boron arsenide (F-43m, No. 216) (under uniaxial strain perpendicular to (111), in-plane lattice parameters fixed) was studied in r2SCAN, where its normal stress σ along the in-plane [1-10] direction at the highest point of the stress-strain curve (σ > 0 in tension) equals 2.18 GPa, its normal stress σ acting in the plane at 90° to [1-10], at the highest point of the stress-strain curve (σ > 0 in tension) equals 2.18 GPa, its shortest interatomic distance d(B–As) at the highest stress for pairs that were neighbours before straining equals 2.09 Å and its d_max(B–As) at peak stress over pairs that are neighbors at zero strain equals 2.43 Å.
Within r²SCAN+rVV10, indium cluster (n = 5) on a bare GaAs(110) substrate (lowest total energy among the structures sampled, no cluster-surface reaction) (remark: this method missed its lab check; a larger cell may hold a lower, longer shape) is found to have an Eb = [n E_adatom/slab − E_cluster/slab − (n − 1) E_slab]/n of 0.34 eV, an energy cost of splitting off one atom as an isolated adatom of 0.57 eV, an average energy per atom needed to remove all atoms of the cluster from the surface to vacuum as free atoms of 2.41 eV and a fragmentation energy, N → 3 + 2 atoms, both fragments adsorbed of 0.76 eV.